Simulation summary

Sr2In3Ga (Cm) was studied in r²SCAN, where its Re(ε) at 633 nm equals 8.0 and its imaginary dielectric function ε$_{2}$(633 nm) equals 31.